First-principles data

PBEsol (partly with r2SCAN force constants) + T-matrix and Boltzmann transport predicts that Zr at the Ga position (Zr_{Ga}) in ZnInGaO4 (R3m) (ordered model, q = +1, n_def = 1×10²⁰ cm⁻³, T = 300 K, BTE-RTA without phonon-carrier scattering) (remark: the same calculation in r2SCAN missed its lab check on dopants that give free carriers; the defect's scattering is probably a little low; the real, disordered material conducts heat much less well) has a phonon mean free path (below which 50% of the heat is carried) of 180 nm.
HSE06 (partly with r2SCAN force constants) + T-matrix and Boltzmann transport predicts that B at the Zr position (B_{Zr}) in monoclinic ZrO2 (charge state -1, off-site B (interstitial–vacancy-like), free-carrier scattering neglected, defect concentration 1×10²⁰ cm⁻³, 300 K, RTA) (remark: the same calculation in r2SCAN missed its lab check on dopants that give free carriers; the defect's scattering is probably a little low; the host's anharmonic force constants fit less well than usual) has a phonon mean free path (below which 50% of the heat is carried) of 20 nm.